α-cristobalite SiO2(101) with 4.9 single silanols per nm², etch step (*O)3SiCl + HF(g) → (*O)3SiF + HCl(g) (HF replacing Cl), 1.63 nm² cell by r2SCAN+rVV10 -> energy of the highest occupied state of the initial slab, referenced to vacuum -8.23 eV, pre-reaction lowest unoccupied energy level of the slab with respect to vacuum -1.58 eV, change in outward dipole moment per cell from the initial surface to the transition state 0.19 e Å